Computed values

| compound | symmetry | system | functional | result |
|---|---|---|---|---|
| GeSi3 | P-4m2 | +2.4% biaxial strain parallel to (100) | HSE06 hybrid DFT | calculated smallest direct gap 1.013 eV |
| InB3N2P2 | P21/m | - | PBE+D3(BJ) | density 3.647 g/cm³; mean distance to the nearest neighbour 1.725 Å; lattice constant a 5.555 Å; lattice constant b 3.050 Å; lattice constant c 12.84 Å; β of the conventional cell 96.76 ° |